Computed values

r2SCAN predicts that orthorhombic Ge2Sc3 [Pnma] has an E_form of -0.81 eV atom⁻¹. r2SCAN predicts that orthorhombic AlCoGa [Cmcm] has an E_form of -0.33 eV atom⁻¹.